* HfTi4Mn5 [P4/mmm]: r2SCAN (remark: metallic, and in good metals electrons carry most of the heat) bulk over shear modulus 1.58, longitudinal sound speed 4.46 km/s, transverse sound speed 2.61 km/s, mean sound speed 2.89 km/s, Debye temperature 349 K, minimum lattice thermal conductivity 0.89 W/(m K)
* Ni₅SbSe₂ [I4/mmm, No. 139]: r2SCAN+rVV10 (remark: metallic, and in good metals electrons carry most of the heat) bulk over shear modulus 1.73, longitudinal sound speed 3.61 km/s, transverse sound speed 2.06 km/s, mean sound speed 2.29 km/s, Debye temperature 275 K, minimum lattice thermal conductivity 0.70 W/(m K)
* Mg₅In₆Bi [Immm, No. 71]: r2SCAN (remark: metallic, and in good metals electrons carry most of the heat) bulk over shear modulus 4.75, longitudinal sound speed 3.16 km/s, transverse sound speed 1.28 km/s, mean sound speed 1.45 km/s, Debye temperature 150 K, minimum lattice thermal conductivity 0.38 W/(m K)
* Y₂Fe₃Si₅ [P4/mnc, No. 128]: r2SCAN (remark: metallic, and in good metals electrons carry most of the heat) bulk over shear modulus 1.30, longitudinal sound speed 7.16 km/s, transverse sound speed 4.41 km/s, mean sound speed 4.87 km/s, Debye temperature 593 K, minimum lattice thermal conductivity 1.5 W/(m K)
* Rb2Te2 [Pbam]: r2SCAN+rVV10 bulk over shear modulus 1.58, longitudinal sound speed 2.63 km/s, transverse sound speed 1.54 km/s, mean sound speed 1.71 km/s, Debye temperature 151 K, minimum lattice thermal conductivity 0.28 W/(m K)
* BaTiF₆ [R3̄m, No. 166]: r2SCAN bulk over shear modulus 2.18, longitudinal sound speed 4.66 km/s, transverse sound speed 2.49 km/s, mean sound speed 2.78 km/s, Debye temperature 341 K, minimum lattice thermal conductivity 0.91 W/(m K)
* Y₂Ni₃CuP₄ [P4̄m2, No. 115]: r2SCAN (remark: metallic, and in good metals electrons carry most of the heat) bulk over shear modulus 2.29, longitudinal sound speed 6.06 km/s, transverse sound speed 3.19 km/s, mean sound speed 3.56 km/s, Debye temperature 435 K, minimum lattice thermal conductivity 1.2 W/(m K)
* PbCdO₃ [Pnma, No. 62]: r2SCAN bulk over shear modulus 2.82, longitudinal sound speed 4.86 km/s, transverse sound speed 2.38 km/s, mean sound speed 2.68 km/s, Debye temperature 336 K, minimum lattice thermal conductivity 0.95 W/(m K)
* Mg₂Ni₆B [Fm3̄m, No. 225]: r2SCAN (remark: metallic, and in good metals electrons carry most of the heat) bulk over shear modulus 2.57, longitudinal sound speed 6.10 km/s, transverse sound speed 3.09 km/s, mean sound speed 3.46 km/s, Debye temperature 461 K, minimum lattice thermal conductivity 1.4 W/(m K)
* Fe₃CuSb₁₂ [R3̄, No. 148]: r2SCAN (remark: metallic, and in good metals electrons carry most of the heat) bulk over shear modulus 1.45, longitudinal sound speed 4.58 km/s, transverse sound speed 2.74 km/s, mean sound speed 3.03 km/s, Debye temperature 313 K, minimum lattice thermal conductivity 0.67 W/(m K)
* C₂H₁₂FeN₁₀O₆ [P1̄, No. 2]: r2SCAN+rVV10 (remark: metallic, and in good metals electrons carry most of the heat) bulk over shear modulus 2.30, longitudinal sound speed 4.76 km/s, transverse sound speed 2.50 km/s, mean sound speed 2.80 km/s, Debye temperature 401 K, minimum lattice thermal conductivity 1.3 W/(m K)
* NdNi₂Al₃ [P6/mmm, No. 191]: r2SCAN (remark: metallic, and in good metals electrons carry most of the heat) bulk over shear modulus 1.62, longitudinal sound speed 6.07 km/s, transverse sound speed 3.53 km/s, mean sound speed 3.92 km/s, Debye temperature 460 K, minimum lattice thermal conductivity 1.1 W/(m K)
* Hg₂SeS [P3m1, No. 156]: r2SCAN+rVV10 bulk over shear modulus 4.59, longitudinal sound speed 3.06 km/s, transverse sound speed 1.26 km/s, mean sound speed 1.42 km/s, Debye temperature 141 K, minimum lattice thermal conductivity 0.34 W/(m K)
* C₈H₆ClN₃O [P1̄, No. 2]: r2SCAN+rVV10 bulk over shear modulus 2.64, longitudinal sound speed 3.67 km/s, transverse sound speed 1.84 km/s, mean sound speed 2.07 km/s, Debye temperature 284 K, minimum lattice thermal conductivity 0.87 W/(m K)
* Ni₂MnFe₃(PO₄)₆ [R3, No. 146]: r2SCAN+U (remark: metallic, and in good metals electrons carry most of the heat) bulk over shear modulus 2.35, longitudinal sound speed 7.67 km/s, transverse sound speed 3.99 km/s, mean sound speed 4.47 km/s, Debye temperature 585 K, minimum lattice thermal conductivity 1.7 W/(m K)
* Ti3Nb2Al3 [Immm]: r2SCAN (remark: metallic, and in good metals electrons carry most of the heat) bulk over shear modulus 2.17, longitudinal sound speed 6.40 km/s, transverse sound speed 3.42 km/s, mean sound speed 3.82 km/s, Debye temperature 444 K, minimum lattice thermal conductivity 1.1 W/(m K)